Computed values

At the r2SCAN level, an O atom (bonded to 1 In, 1 Ga and 2 Zn; to 1 Ga and 2 Zn without the defect; 2.64 Å from the defect) at an O vacancy holding two H (charge 0; as two H on metals; the missing O was bonded to 3 Ga; nearest metals Ga at 1.6 Å, Ga at 2.1 Å, Ga at 2.8 Å, Ga at 2.9 Å and Zn at 3.3 Å) in amorphous InGaZnO4 (cooled at 3 K/ps) (remark: not checked against measurements; a learned potential made the glass; includes a lasting rearrangement of the glass; with the core hole its sign may differ) shows an initial-state O 1s core-level binding energy shift relative to the O average in the defect-free film of -0.23 eV and an O 1s binding energy shift in the initial-state approximation, relative to the same atom without the defect of 0.04 eV.

According to HSE06 on r²SCAN+rVV10 geometries, Sc-substituted polar orthorhombic ZrO2 with Sc on 6.25% of cation sites and 1.56% of the O sites vacant to compensate it ((001) film at +3% biaxial strain, one quasi-random Zr30Sc2O63 cell) (remark: not checked against measurements) has a computed band-gap energy (counting any defect levels) of 4.94 eV.

According to rev-vdW-DF2, the band of the O-H stretch of hydrogen-bonded OH bonded to Si (the higher in wavenumber of 2 such; one mode per cell) at the reacting site after the step O-H* + HfCp(NMe2)3 → O-Hf(C5H5)(NMe2)2* + HNMe2 on OH-terminated α-cristobalite SiO2(101) with 4.9 single Si-OH groups per nm² (1.6 nm² cell) (remark: such values missed their lab check in r2SCAN+rVV10; the product may have lower forms) has a harmonic vibrational wavenumber ν̃ of 3344 cm^-1.

At the r2SCAN level, Re on Hf's site in monoclinic HfO2 (P21/c) (in its lowest form at each charge) (remark: the supercell may bias an open shell's anisotropy; not checked against measurements) shows a dΔE_f/dε for (001) in-plane biaxial strain (positive in tension), q = -1, εF = 0 at the VBM of 6 meV/% and a strain sensitivity of the charged-state formation energy at the VBM, q = -1, uniaxial tensile stress along [100], signed per unit tensile strain of -64 meV/%.